| Crystal | Theory | Remark | Result |
|---|---|---|---|
| Ba3V2O8(01-12)/AlAs(110) heterojunction | r2SCAN+rVV10 with HSE06 band edges | - | valence offset (film less substrate) -3.63 eV; conduction offset (film less substrate) -0.26 eV |
| Ni(001) on Si3N4(0001) (α-silicon nitride structure) | r2SCAN+rVV10 | this method failed its lab check | work of separation 2.81 J/m²; work of adhesion (at most twice the metal's surface energy) 2.81 J/m²; contact angle 92 degrees |
| LaPO4/4H-SiC interface | dielectric-dependent PBE0 | a learned potential made the glass | computed insulator gap 7.495 eV |
| Co(0001) on BaWO4(101) (scheelite structure) | r2SCAN+rVV10 | - | spacing 2.41 Å |
| R3m InSe(0001) on R-3 La4Ti3O12(01-12) | r2SCAN+rVV10 with HSE06 band edges | - | valence offset (film less substrate) 0.03 eV; conduction offset (film less substrate) -3.34 eV |
| CdZnTe2(100) [zincblende (110)]/SnSe(100) [Pnma] heterojunction | r2SCAN+rVV10 with HSE06 band edges | - | valence offset (film less substrate) -0.21 eV; conduction offset (film less substrate) 0.33 eV |
| P63/mcm Hf5Si3(0001) on P-3m1 CaZn2P2(0001) | r2SCAN+rVV10 | - | shortest distance across 2.50 Å; interface dipole -0.66 eV |
| NbP(101) on BaZnO2(10-10) | r2SCAN+rVV10 | this method failed a lab check: work of separation | work of separation 2.03 J/m² |